Calculated properties

Task: estimate the r2SCAN meta-GGA result for Ru self-diffusion along the coincidence interface of Ru(0001) with bcc Ta(110) (coincidence lattice with 6:5 surface cells, θ = 19.5°, ε(Ta) = 0.2%, -1.8%) (remark: this method missed its lab check; an idealized interface; may depend on the cell's width).
Answer: formation energy of the Ru self-interstitial 2.69 eV